Calculated properties

Q: What does RPBE give for Zn2ScTe4 [R-3m] (remark: on (0001))?
A: The RPBE potential of zero charge U<sub>PZC</sub> is 1.08 V and the C<sub>dl</sub> (RPBE) is 13.5 μF/cm².

Task: estimate the RPBE result for Co<sub>3</sub>Ge<sub>2</sub> [Pnma, orthorhombic] (remark: on (001)).
Answer: RPBE potential of zero charge U<sub>PZC</sub> 0.03 V and C<sub>dl</sub> (RPBE) 16.0 μF/cm²

Task: estimate the RPBE result for AlAu<sub>4</sub>S<sub>4</sub> [I-42m, tetragonal] (remark: on (001)).
Answer: RPBE potential of zero charge U<sub>PZC</sub> 0.59 V and C<sub>dl</sub> (RPBE) 12.1 μF/cm²

Q: What does RPBE give for Cu4SeS3 [P4mm] (face: (0 0 1)) (remark: on (001))?
A: The RPBE potential of zero charge U<sub>PZC</sub> is 0.92 V and the C<sub>dl</sub> (RPBE) is 13.8 μF/cm².